Relaxed structures from a DFT study of interstitial Zn at the Ga core of the 30° Shockley partial in GaP (F-43m)

They can include metastable forms and reference structures, such as a clean host or a free molecule. Learned potentials proposed many of the starting structures, and made any amorphous part.

The defect in the perfect supercell (Ga288P288Zn), relaxed in r2SCAN:
577
Lattice="20.0321 -18.8864 0 20.0321 18.8864 0 0 0 15.4207" pbc="T T T"
P 20.033 -16.521 0
Ga 22.258 -15.739 0
P 15.579 -13.376 0
P 22.254 -13.378 0
Ga 17.804 -12.591 0
Ga 24.478 -12.595 0.001
P 11.128 -10.229 0
P 17.802 -10.231 0
P 24.472 -10.233 0
Ga 13.353 -9.443 0
Ga 20.027 -9.444 0
Ga 26.695 -9.447 -0.001
P 13.353 -7.083 0
P 20.024 -7.083 0.001
Ga 8.905 -6.295 0
Ga 15.578 -6.297 0
Ga 22.247 -6.294 0.001
Ga 28.828 -6.242 0.028
P 8.904 -3.935 0
P 15.58 -3.937 0
P 22.253 -3.934 0.001
P 28.925 -3.898 0.003
P 35.628 -3.908 0.004
Ga 4.452 -3.15 0
Ga 11.129 -3.15 0
Ga 17.805 -3.15 0.001
Ga 24.478 -3.144 0.001
Ga 31.171 -3.134 0.017
P 4.45 -0.79 0
P 11.129 -0.789 0
P 17.806 -0.789 0
P 24.482 -0.784 0
P 37.846 -0.775 0
Ga 0.006 0.006 -0.001
Ga 6.675 -0.008 0
Ga 13.356 -0.006 0.001
Ga 20.031 0 0
Ga 26.707 0.006 0.001
Ga 33.386 0.005 0.001
P 6.67 2.35 0.001
P 13.357 2.354 0.001
P 20.033 2.36 0
P 26.708 2.366 0
P 33.386 2.365 -0.002
Ga 8.896 3.131 0.001
Ga 15.583 3.14 0
Ga 22.258 3.149 0
Ga 35.612 3.15 0
Ga 28.934 3.152 -0.001
P 8.891 5.488 0.002
P 15.586 5.501 0
P 22.259 5.509 0
P 28.934 5.512 -0.001
Ga 11.133 6.22 0.006
Ga 17.811 6.293 -0.001
Ga 24.484 6.298 -0.001
Ga 31.16 6.297 -0.001
P 11.135 8.611 0.01
P 17.815 8.655 -0.001
P 24.486 8.658 -0.001
Ga 20.041 9.445 -0.001
Ga 26.711 9.445 -0.001
P 20.042 11.805 -0.001
P 26.712 11.805 0
Ga 22.265 12.592 -0.001
P 22.26 14.952 -0.001
Ga 17.819 15.753 0
Ga 31.22 -7.79 0.097
Ga 18.92 -15.736 1.928
P 18.917 -13.376 1.928
P 25.583 -13.39 1.929
Ga 14.466 -12.59 1.927
Ga 21.142 -12.591 1.929
P 27.772 -10.259 1.939
P 14.465 -10.23 1.927
P 21.138 -10.231 1.928
Ga 10.016 -9.443 1.927
Ga 16.69 -9.444 1.928
Ga 23.362 -9.443 1.93
P 10.017 -7.082 1.927
P 16.689 -7.084 1.928
P 23.351 -7.082 1.933
Ga 12.241 -6.296 1.927
Ga 18.913 -6.296 1.928
Ga 25.569 -6.289 1.942
P 5.566 -3.935 1.927
P 12.242 -3.936 1.928
P 18.917 -3.936 1.928
P 25.589 -3.93 1.931
P 32.273 -3.904 1.926
Ga 14.467 -3.151 1.928
Ga 7.791 -3.149 1.928
Ga 21.141 -3.147 1.929
Ga 27.812 -3.132 1.94
Ga 34.485 -3.133 1.93
P 1.113 -0.787 1.928
P 7.79 -0.789 1.928
P 14.469 -0.791 1.928
P 21.144 -0.787 1.928
P 27.819 -0.774 1.931
P 34.508 -0.773 1.927
Ga 3.338 -0.004 1.928
Ga 10.016 -0.005 1.929
Ga 16.694 -0.004 1.928
Ga 23.369 0.002 1.928
Ga 30.049 0.006 1.927
Ga 36.729 0.009 1.927
P 3.334 2.356 1.928
P 10.016 2.355 1.929
P 16.696 2.356 1.928
P 23.37 2.362 1.927
P 30.046 2.367 1.926
P 36.727 2.368 1.927
Ga 5.558 3.137 1.929
Ga 12.247 3.13 1.935
Ga 18.92 3.147 1.927
Ga 25.595 3.152 1.927
Ga 32.273 3.15 1.927
P 12.252 5.486 1.942
P 18.922 5.508 1.927
P 25.596 5.512 1.927
P 32.273 5.511 1.927
Ga 7.776 6.268 1.932
Ga 14.477 6.281 1.933
Ga 21.147 6.296 1.927
Ga 27.822 6.298 1.927
P 21.15 8.657 1.927
P 27.823 8.658 1.927
Ga 16.715 9.446 1.932
Ga 23.375 9.445 1.927
P 16.72 11.806 1.945
P 23.377 11.805 1.927
Ga 18.939 12.593 1.935
Ga 25.601 12.592 1.927
P 18.924 14.954 1.928
Ga 21.148 15.739 1.928
Ga 29.976 -9.487 2.012
P 29.974 -7.056 2.01
Zn 32.329 -6.215 2.019
P 14.493 8.641 1.95
P 35.61 -3.938 3.85
Ga 31.17 -3.131 3.842
P 20.03 -16.527 3.855
Ga 22.255 -15.741 3.856
P 15.579 -13.376 3.855
P 22.252 -13.38 3.857
Ga 17.803 -12.591 3.856
Ga 24.476 -12.595 3.858
P 11.128 -10.229 3.854
P 17.802 -10.231 3.855
P 24.465 -10.233 3.862
Ga 13.353 -9.443 3.855
Ga 20.026 -9.444 3.856
Ga 26.685 -9.443 3.873
P 13.353 -7.083 3.855
P 20.021 -7.084 3.857
P 26.666 -7.081 3.877
Ga 8.905 -6.296 3.855
Ga 15.577 -6.297 3.855
Ga 22.243 -6.294 3.861
Ga 28.866 -6.256 3.945
P 8.904 -3.936 3.855
P 15.579 -3.937 3.855
P 22.252 -3.933 3.857
P 28.929 -3.906 3.869
Ga 11.129 -3.15 3.856
Ga 4.454 -3.147 3.855
Ga 17.804 -3.15 3.855
Ga 24.477 -3.144 3.859
P 4.453 -0.787 3.855
P 11.13 -0.79 3.856
P 17.806 -0.79 3.855
P 24.481 -0.784 3.856
P 31.155 -0.771 3.861
P 37.838 -0.787 3.854
Ga -0.001 -0.002 3.855
Ga 6.678 -0.003 3.856
Ga 13.357 -0.01 3.858
Ga 20.031 0 3.855
Ga 26.705 0.009 3.858
Ga 33.385 0.005 3.853
P 13.36 2.348 3.862
P 6.676 2.358 3.856
P 20.033 2.36 3.855
P 26.707 2.368 3.855
P 33.386 2.366 3.855
Ga 8.903 3.141 3.857
Ga 15.584 3.139 3.858
Ga 22.258 3.149 3.854
Ga 35.611 3.15 3.855
Ga 28.934 3.152 3.854
P 8.902 5.502 3.859
P 15.587 5.499 3.86
P 22.259 5.509 3.854
P 28.934 5.512 3.854
Ga 11.131 6.281 3.863
Ga 17.811 6.294 3.856
Ga 24.484 6.299 3.854
Ga 31.16 6.297 3.854
P 11.139 8.642 3.883
P 17.818 8.655 3.86
P 24.486 8.659 3.854
Ga 20.042 9.444 3.857
Ga 26.711 9.445 3.854
Ga 13.365 9.459 3.868
P 13.371 11.795 3.87
P 20.048 11.804 3.86
P 26.713 11.805 3.854
Ga 15.576 12.583 3.869
Ga 22.269 12.593 3.857
P 22.262 14.953 3.855
Ga 17.802 15.736 3.853
Ga 18.916 -15.741 5.783
P 18.915 -13.38 5.783
P 25.594 -13.379 5.784
Ga 14.465 -12.59 5.783
Ga 21.139 -12.593 5.784
P 14.464 -10.23 5.783
P 21.134 -10.232 5.786
P 27.817 -10.231 5.787
Ga 10.017 -9.442 5.782
Ga 16.689 -9.445 5.783
Ga 23.356 -9.443 5.789
Ga 30.042 -9.439 5.794
P 10.017 -7.082 5.782
P 16.686 -7.085 5.783
P 23.345 -7.082 5.793
P 30.052 -7.079 5.8
Ga 12.242 -6.297 5.782
Ga 18.909 -6.296 5.784
Ga 25.564 -6.291 5.8
Ga 32.292 -6.302 5.773
P 5.567 -3.934 5.782
P 12.242 -3.937 5.783
P 18.916 -3.936 5.783
P 25.589 -3.93 5.787
P 32.271 -3.936 5.775
Ga 14.468 -3.153 5.784
Ga 34.497 -3.15 5.776
Ga 7.792 -3.148 5.783
Ga 21.14 -3.146 5.784
Ga 27.814 -3.129 5.791
P 1.114 -0.787 5.782
P 7.792 -0.788 5.783
P 14.47 -0.794 5.785
P 21.143 -0.786 5.783
P 27.816 -0.771 5.788
P 34.498 -0.788 5.78
Ga 3.339 -0.001 5.783
Ga 10.017 -0.003 5.784
Ga 16.695 -0.005 5.784
Ga 23.368 0.003 5.783
Ga 30.044 0.012 5.784
Ga 36.723 -0.001 5.781
P 3.338 2.36 5.783
P 10.017 2.357 5.785
P 16.697 2.355 5.784
P 23.37 2.363 5.782
P 30.045 2.371 5.785
P 36.723 2.36 5.782
Ga 5.563 3.146 5.784
Ga 12.245 3.139 5.786
Ga 18.922 3.146 5.783
Ga 25.594 3.155 5.782
Ga 32.272 3.151 5.782
P 12.247 5.499 5.788
P 18.924 5.506 5.783
P 25.596 5.514 5.781
P 32.272 5.511 5.783
Ga 7.787 6.294 5.785
Ga 14.473 6.287 5.787
Ga 21.148 6.295 5.782
Ga 27.822 6.299 5.781
P 14.475 8.643 5.785
P 21.152 8.656 5.783
P 27.824 8.659 5.781
Ga 16.698 9.444 5.784
Ga 23.377 9.445 5.782
P 16.711 11.803 5.786
P 23.381 11.805 5.783
Ga 18.931 12.591 5.786
Ga 25.603 12.592 5.783
P 18.922 14.952 5.78
Ga 21.146 15.739 5.782
P 20.031 -16.526 7.71
Ga 22.256 -15.74 7.71
P 15.577 -13.379 7.71
P 22.255 -13.379 7.711
Ga 17.802 -12.593 7.711
Ga 24.48 -12.591 7.711
P 11.128 -10.229 7.71
P 17.799 -10.232 7.711
P 24.477 -10.23 7.712
Ga 13.353 -9.443 7.71
Ga 20.022 -9.444 7.712
Ga 26.701 -9.44 7.712
P 13.352 -7.084 7.71
P 20.016 -7.084 7.713
P 26.701 -7.079 7.713
Ga 8.907 -6.295 7.71
Ga 15.576 -6.299 7.711
Ga 22.236 -6.293 7.715
Ga 28.93 -6.29 7.712
P 8.905 -3.935 7.71
P 15.58 -3.939 7.711
P 22.25 -3.932 7.712
P 28.931 -3.928 7.711
P 35.614 -3.935 7.706
Ga 17.804 -3.151 7.711
Ga 4.454 -3.147 7.71
Ga 11.13 -3.15 7.71
Ga 24.475 -3.142 7.712
Ga 31.161 -3.146 7.699
P 4.453 -0.786 7.71
P 11.131 -0.79 7.711
P 17.807 -0.791 7.71
P 24.479 -0.782 7.711
P 31.158 -0.784 7.707
P 37.838 -0.787 7.708
Ga -0.001 -0.001 7.709
Ga 6.679 0 7.71
Ga 13.357 -0.007 7.711
Ga 20.031 -0.001 7.71
Ga 26.701 0.015 7.711
Ga 33.385 0 7.707
P 6.678 2.361 7.711
P 13.359 2.353 7.711
P 20.034 2.359 7.71
P 26.705 2.373 7.71
P 33.385 2.361 7.709
Ga 8.904 3.146 7.711
Ga 15.585 3.14 7.711
Ga 22.259 3.149 7.71
Ga 35.61 3.147 7.709
Ga 28.932 3.156 7.71
P 8.903 5.508 7.711
P 15.587 5.5 7.711
P 22.261 5.508 7.709
P 28.933 5.515 7.71
Ga 11.13 6.293 7.711
Ga 17.811 6.293 7.71
Ga 24.485 6.298 7.709
Ga 31.16 6.298 7.71
P 11.132 8.655 7.712
P 17.814 8.653 7.709
P 24.489 8.658 7.709
Ga 13.36 9.444 7.706
Ga 20.039 9.443 7.709
Ga 26.713 9.445 7.709
P 13.359 11.803 7.708
P 20.047 11.803 7.709
P 26.716 11.805 7.709
Ga 15.587 12.59 7.706
Ga 22.269 12.592 7.709
P 22.262 14.953 7.709
Ga 17.807 15.738 7.707
Ga 18.917 -15.74 9.637
P 18.916 -13.379 9.638
P 25.595 -13.378 9.639
Ga 14.465 -12.591 9.637
Ga 21.141 -12.592 9.638
P 14.464 -10.231 9.638
P 21.137 -10.231 9.638
P 27.819 -10.229 9.637
Ga 10.017 -9.442 9.638
Ga 16.688 -9.445 9.639
Ga 23.359 -9.442 9.636
Ga 30.044 -9.44 9.628
P 10.017 -7.082 9.638
P 16.685 -7.085 9.639
P 23.354 -7.081 9.636
P 30.047 -7.079 9.631
Ga 12.241 -6.297 9.638
Ga 18.907 -6.296 9.64
Ga 25.577 -6.291 9.632
Ga 32.274 -6.289 9.617
P 5.568 -3.934 9.637
P 12.242 -3.937 9.638
P 18.915 -3.936 9.639
P 25.591 -3.93 9.637
P 32.273 -3.93 9.632
Ga 14.468 -3.153 9.638
Ga 7.793 -3.148 9.637
Ga 21.139 -3.146 9.639
Ga 27.814 -3.13 9.63
Ga 34.502 -3.147 9.633
P 1.114 -0.786 9.637
P 7.792 -0.787 9.637
P 14.47 -0.794 9.637
P 21.142 -0.786 9.639
P 27.816 -0.772 9.633
P 34.499 -0.786 9.636
Ga 3.34 0 9.637
Ga 10.018 -0.003 9.638
Ga 16.695 -0.007 9.637
Ga 23.367 0.004 9.638
Ga 30.045 0.007 9.632
Ga 36.725 -0.001 9.636
P 3.338 2.361 9.638
P 10.018 2.358 9.638
P 16.699 2.352 9.636
P 23.369 2.364 9.638
P 30.045 2.367 9.636
P 36.724 2.36 9.637
Ga 5.564 3.147 9.638
Ga 12.245 3.139 9.636
Ga 18.922 3.145 9.637
Ga 32.272 3.15 9.636
Ga 25.594 3.155 9.638
P 12.247 5.499 9.634
P 18.925 5.505 9.636
P 25.596 5.514 9.638
P 32.272 5.51 9.637
Ga 7.789 6.295 9.638
Ga 14.473 6.289 9.635
Ga 21.15 6.295 9.636
Ga 27.822 6.3 9.637
P 14.475 8.65 9.632
P 21.155 8.655 9.634
P 27.823 8.66 9.638
Ga 16.702 9.442 9.634
Ga 23.378 9.445 9.636
P 16.71 11.803 9.629
P 23.384 11.805 9.634
Ga 18.934 12.592 9.632
Ga 25.606 12.593 9.636
P 18.924 14.953 9.635
Ga 21.149 15.74 9.636
Ga 28.897 -6.261 11.516
P 11.137 8.64 11.543
P 13.383 11.799 11.52
P 20.031 -16.525 11.565
Ga 22.256 -15.74 11.565
P 15.578 -13.377 11.565
P 22.255 -13.379 11.565
Ga 17.803 -12.592 11.565
Ga 24.479 -12.592 11.565
P 11.128 -10.229 11.565
P 17.802 -10.231 11.566
P 24.472 -10.23 11.563
Ga 13.353 -9.443 11.566
Ga 20.025 -9.444 11.565
Ga 26.693 -9.44 11.555
P 13.352 -7.083 11.566
P 20.021 -7.083 11.565
P 26.686 -7.079 11.558
Ga 8.905 -6.295 11.566
Ga 15.576 -6.297 11.567
Ga 22.242 -6.294 11.562
P 8.904 -3.935 11.565
P 15.579 -3.937 11.566
P 22.252 -3.933 11.565
P 28.926 -3.908 11.556
P 35.618 -3.931 11.561
Ga 11.129 -3.15 11.565
Ga 4.455 -3.147 11.564
Ga 17.804 -3.15 11.567
Ga 24.477 -3.143 11.563
Ga 31.159 -3.134 11.554
P 4.454 -0.786 11.565
P 11.13 -0.79 11.565
P 17.806 -0.79 11.567
P 24.48 -0.783 11.565
P 31.158 -0.776 11.561
P 37.84 -0.785 11.564
Ga 0.001 0 11.564
Ga 6.679 -0.002 11.565
Ga 13.357 -0.01 11.563
Ga 20.031 0 11.566
Ga 26.705 0.009 11.563
Ga 33.388 0.003 11.563
P 13.36 2.348 11.561
P 6.677 2.359 11.565
P 20.033 2.36 11.566
P 26.707 2.368 11.564
P 33.386 2.364 11.564
Ga 8.904 3.142 11.565
Ga 15.586 3.135 11.561
Ga 22.258 3.149 11.566
Ga 35.611 3.149 11.564
Ga 28.933 3.154 11.563
P 8.903 5.504 11.565
P 15.59 5.494 11.557
P 22.26 5.509 11.565
P 28.934 5.513 11.564
Ga 11.133 6.277 11.561
Ga 17.814 6.291 11.562
Ga 24.485 6.299 11.566
Ga 31.16 6.297 11.565
P 17.823 8.652 11.556
P 24.487 8.659 11.565
Ga 13.362 9.438 11.556
Ga 20.047 9.443 11.56
Ga 26.712 9.445 11.565
P 20.055 11.804 11.554
P 26.713 11.805 11.565
Ga 15.608 12.596 11.553
Ga 22.275 12.593 11.559
P 22.263 14.954 11.563
Ga 17.813 15.74 11.563
Ga 32.352 -6.242 13.418
Ga 9.984 9.398 13.44
Ga 18.919 -15.737 13.492
P 18.917 -13.377 13.493
P 25.59 -13.385 13.493
Ga 14.466 -12.59 13.493
Ga 21.141 -12.591 13.493
P 14.465 -10.23 13.493
P 21.138 -10.231 13.493
P 27.794 -10.245 13.486
Ga 10.016 -9.443 13.493
Ga 16.69 -9.444 13.493
Ga 23.361 -9.443 13.492
P 10.017 -7.082 13.493
P 16.689 -7.084 13.494
P 23.35 -7.082 13.489
P 30.029 -7.057 13.465
Ga 12.241 -6.296 13.494
Ga 18.913 -6.296 13.494
Ga 25.567 -6.288 13.479
P 5.566 -3.934 13.492
P 12.242 -3.936 13.493
P 18.917 -3.936 13.494
P 25.589 -3.929 13.492
P 32.28 -3.898 13.487
Ga 14.467 -3.151 13.494
Ga 7.792 -3.149 13.493
Ga 21.141 -3.147 13.494
Ga 27.812 -3.132 13.488
Ga 34.516 -3.134 13.492
P 1.115 -0.785 13.492
P 7.79 -0.789 13.493
P 14.468 -0.791 13.493
P 21.144 -0.787 13.494
P 27.818 -0.774 13.49
P 34.504 -0.776 13.492
Ga 3.34 -0.001 13.492
Ga 10.016 -0.005 13.493
Ga 16.694 -0.004 13.494
Ga 23.369 0.002 13.493
Ga 30.045 0.011 13.489
Ga 36.73 0.006 13.492
P 3.336 2.359 13.493
P 10.016 2.355 13.493
P 16.696 2.356 13.493
P 23.37 2.362 13.493
P 30.045 2.369 13.49
P 36.726 2.365 13.492
Ga 5.561 3.141 13.493
Ga 12.247 3.13 13.488
Ga 18.921 3.146 13.493
Ga 25.595 3.152 13.493
Ga 32.273 3.151 13.492
P 12.25 5.487 13.485
P 18.923 5.507 13.492
P 25.596 5.512 13.493
P 32.273 5.511 13.492
Ga 7.783 6.278 13.493
Ga 14.48 6.267 13.484
Ga 21.148 6.296 13.492
Ga 27.822 6.298 13.492
P 14.504 8.626 13.457
P 21.151 8.657 13.492
P 27.823 8.658 13.493
Ga 16.723 9.442 13.483
Ga 23.375 9.445 13.492
P 16.737 11.804 13.47
P 23.377 11.805 13.492
Ga 18.953 12.594 13.479
Ga 25.601 12.592 13.493
P 18.927 14.955 13.491
Ga 21.151 15.741 13.491
P 26.649 -7.085 15.418
P 31.156 -0.774 15.413
Ga 13.467 9.399 15.402
P 13.467 11.831 15.401
Ga 15.701 12.629 15.412
